Within PBEsol, the Cu_Ru defect in orthorhombic ruthenium diboride (sublattice concentration 1/8) is found to have a substitution energy E_sub of 2.84 eV.
The As_Si defect in orthorhombic Ba3Ge2Si2 (Immm, orthorhombic) (sublattice concentration 1/10) was studied in r2SCAN (remark: doubtful: the cells may differ in a second way, such as a distortion that only some of them made, so their differences needn't come from the stated change), where its substitution energy E_sub equals -0.66 eV.
The Bi_V defect in monoclinic scandium vanadate (C2/c, monoclinic) (sublattice concentration 1/4) was studied in optPBE-vdW, where its substitution energy E_sub equals 6.43 eV.
The Se_S defect (3-fold site) in rhombohedral LaCr6S8 (R-3, rhombohedral) (sublattice concentration 1/16) was studied in revTPSS (remark: doubtful: it includes the strain energy of another functional's geometry), where its substitution energy E_sub equals 0.74 eV.
The Ga_Al defect (next to 8 Ag and 4 Al) in tetragonal Ag5Al3 (P-4m2, tetragonal) (sublattice concentration 1/12) was studied in WC (remark: doubtful: it includes the strain energy of another functional's geometry), where its substitution energy E_sub equals 0.19 eV.
V substituting for Ta in Hf2TaMoSi2 (Pmc21) (1 in 4) was studied in r2SCAN, where its substitution energy E_sub equals 0.06 eV.
Within PBEsol, Mo substituting for V in VRuRhZn (F-43m) (1 in 8) is found to have a substitution energy E_sub of 1.17 eV.
Se substituting for Te (4-fold site) in Sc3Te4 (P-1) (1 in 20) was studied in PET-MAD-S 1.6 (machine-learned potential), where its substitution energy E_sub equals -0.74 eV.